Simulation summary

trigonal tungsten hemicarbide (W2C) [P-31m], vacancy-mediated migration of Ni, W-site substitutional–vacancy pair, vacancy also on the W site by DFT-r2SCAN => Bader charge of Ni (in the lowest state) 0.28 e, magnetic moment of Ni (in the lowest state) 0.0 μB, relaxation volume (in the lowest state) -7.2 Å³, shortest Ni-C distance (in the lowest state) 1.95 Å
hexagonal rhenium (Re) [P6_3/mmc], vacancy-mediated migration of Ni, Re-site substitutional–vacancy pair, vacancy also on the Re site by DFT-r2SCAN => Bader charge of Ni (in the lowest state) -0.19 e, magnetic moment of Ni (in the lowest state) 0.0 μB, relaxation volume (in the lowest state) -8.6 Å³, shortest Ni-Re distance (in the lowest state) 2.69 Å
clean NiAl(110), surface Ni atom (bonded to 6 Al and 4 Ni, and to Al of the adsorbate; 0.2 Å below the adsorbate-free surface's top heavy atom) beside intact adsorbed AlMe2Cl, surface coverage 1.08 nm⁻² by r2SCAN on r2SCAN+rVV10 geometries => Bader charge of Ni (ground state) -2.23 e, Bader charge of Ni (with the core hole, counting its charge) -1.45 e
clean NiSi(010) (Pnma setting, b the shortest axis), surface Ni atom (bonded to 4 Si, and to C of the adsorbate; level with the adsorbate-free surface's top heavy atom) beside reacted EtCOOH (split into C3H5O (on Ni and Si) and OH (on Si)), surface coverage 0.89 nm⁻² by r2SCAN on r2SCAN+rVV10 geometries (remark: the thin slab distorts; the surface is metastable, as it has a lower form; other products may be lower) => Bader charge of Ni (ground state) -0.41 e, Bader charge of Ni (with the core hole, counting its charge) -0.05 e
cubic scandium trialuminide (Al3Sc) [Pm-3m], Ni substituting for Al at the (111) superlattice intrinsic stacking fault (SISF), fault vector 1/3[-1-12] by DFT-r2SCAN => Bader charge of Ni (on the site nearest the fault plane) -1.34 e, distance from Ni to its nearest atom (on the site nearest the fault plane) 2.604 Å, Bader charge of Ni (far from the fault) -1.17 e, distance from Ni to its nearest atom (far from the fault) 2.765 Å, relaxation volume (far from the fault) -6.1 Å³
single Ni atom on free-standing monolayer 1H-MoS2 with one S of the top layer substituted by O, adsorption site on approach from below by r2SCAN+rVV10 => Bader charge of Ni 0.42 e, Hirshfeld moment of Ni 0.00 μB, net spin moment 0 μB, shortest Ni-S distance 2.10 Å, shortest Ni-Mo distance 2.52 Å
cubic molybdenum (Mo) [Im-3m], substitutional Ni atom (NiMo) by DFT-r2SCAN => Bader charge of Ni -0.45 e, magnetic moment of Ni 0.0 μB, relaxation volume -4.3 Å³, shortest Ni-Mo distance 2.73 Å
an extra Ni atom in hydrogenated amorphous silicon nitride (SiN:H) with 20% H, charge +3, mean over cells' lowest sites by DFT-r2SCAN (remark: the glass is a bond-switching model; charge or spin leaves the guest in some cells; the guest binds to a flaw of the glass in some cells) => Bader charge of Ni 0.94 e, net spin moment 1 μB
cubic copper (Cu) [Fm-3m], substitutional Ni atom (NiCu) by DFT-r2SCAN => Bader charge of Ni -0.07 e, magnetic moment of Ni 0.0 μB, relaxation volume -1.3 Å³, shortest Ni-Cu distance 2.52 Å
single Ni atom on free-standing monolayer 1H-TaS2 with a single Ta vacancy, in its adsorbed configuration by rev-vdW-DF2 => Bader charge of Ni 0.40 e, Hirshfeld moment of Ni 0.00 μB, net spin moment 0 μB, shortest Ni-S distance 2.25 Å, shortest Ni-Ta distance 2.79 Å
Ni adatom on free-standing DV-graphene, in its adsorbed configuration by r2SCAN+rVV10 => Bader charge of Ni 0.77 e, Hirshfeld moment of Ni 0.00 μB, net spin moment 0 μB, shortest Ni-C distance 1.86 Å
cubic tantalum(IV) carbide (TaC) [Fm-3m], vacancy-mediated migration of Ni, Ta-site substitutional–vacancy pair, vacancy also on the Ta site by DFT-r2SCAN => Bader charge of Ni (in the lowest state) 0.84 e, magnetic moment of Ni (in the lowest state) 1.21 μB, relaxation volume (in the lowest state) -4.3 Å³, shortest Ni-C distance (in the lowest state) 2.15 Å
orthorhombic molybdenum mononitride (MoN) [Pnma], Ni in an interstitial position (Ni_{i}) by DFT-r2SCAN => Bader charge of Ni 0.24 e, magnetic moment of Ni 0.0 μB, relaxation volume 12.2 Å³, shortest Ni-N distance 1.81 Å
an extra Ni atom in amorphous SiO2, charge 0, mean over cells by DFT-r2SCAN (remark: a learned potential made the glass) => Bader charge of Ni (at the start of migration) 0.31 e, net spin moment (at the start of migration) 0.5 μB, distance from Ni to its nearest atom (at the start of migration) 1.79 Å, strain energy of the glass (at the start of migration) 4.02 eV
cubic cobalt disilicide (CoSi2) [Fm-3m], Ni incorporated on the Si sublattice (NiSi) by DFT-r2SCAN => Bader charge of Ni 0.02 e, magnetic moment of Ni 0.0 μB, relaxation volume -0.3 Å³, shortest Ni-Co distance 2.29 Å, shortest Ni-Si distance 2.66 Å